Calculated properties

Formula; Symmetry; System; Method; Remark; Result
Nb5Ni; Cmmm; (100) surface, 9.1 Å film; r²SCAN+rVV10; -; density of states within about 0.2 eV of the Fermi level 1.141 states/eV per atom
C4 Ti2 V3; C2/m; (001) surface plane, 6.3 Å film; DFT (r2SCAN); -; density of states within about 0.2 eV of the Fermi level 0.688 states/eV per atom
As3 Y2 Zr1; I4/mmm; -; DFT (LDA); -; density of states within about 0.2 eV of the Fermi level 0.302 states/eV per atom
Sc2 Se1; Pnma; (100) surface plane, 10.8 Å film; HSE12; -; density of states within about 0.2 eV of the Fermi level 0.502 states/eV per atom
Mo2C; Pnnm; (010) surface, 5.2 Å film; optB88-vdW; -; density of states within about 0.2 eV of the Fermi level 0.891 states/eV per atom
Ca2 Pd3 Sc1; P4/mmm; (101) surface plane, 9.6 Å film; DFT (r2SCAN); -; density of states within about 0.2 eV of the Fermi level 0.570 states/eV per atom
Ni5 Pt4; I4/mmm; -; HSEsol; doubtful: the cells may be in different spin or electronic states, so their differences needn't come from the stated change; "density of states within about 0.2 eV of the Fermi level 0.432 states/eV per atom; spin polarisation near the Fermi level -51.66 %; largest spin moment on one atom 1.172 μB"
NbTe2; P-6m2; sheet, 1 layer; DFT (r2SCAN); -; density of states within about 0.2 eV of the Fermi level 0.976 states/eV per atom
Ba2Pt6GeAs; R-3m; -; HSEsol; -; density of states within about 0.2 eV of the Fermi level 0.346 states/eV per atom
Ag2 Ca1 Ga1; R-3m; (10-10) surface plane, 6.5 Å film; DFT-PBEsol; -; density of states within about 0.2 eV of the Fermi level 0.514 states/eV per atom
NbIr8; I4/mmm; (100) surface, 8.2 Å film; TM; -; density of states within about 0.2 eV of the Fermi level 1.159 states/eV per atom
Al4 Mg1 Y1; -; (100)-cut slab, about 9 Å thick ({11-20} on the underlying hexagonal axes); DFT (r2SCAN); -; density of states within about 0.2 eV of the Fermi level 0.464 states/eV per atom